Computed values

With r2SCAN meta-GGA, we obtain for La2Rh4Ga3 in Cmce a 5d-projected local density of states at the Fermi level per eV per lanthanum atom of 0.37, a 4f-projected local density of states at the Fermi level per eV per lanthanum atom of 0.054, a 4d-projected local density of states at the Fermi level per eV per rhodium atom of 0.32, a 4s-projected local density of states at the Fermi level per eV per gallium atom of 0.056 and a 4p-projected local density of states at the Fermi level per eV per gallium atom of 0.32.